Simulation summary

Task: estimate the SOGGA result for tetragonal intermetallic CoPt4Cu3 (space group I4/mmm).
Answer: ΔHf -0.09 eV per atom

Q: What does M08-HX give for monoclinic SbSc3S4Te2 (space group Cm)?
A: The calculated E_gap is 4.93 eV.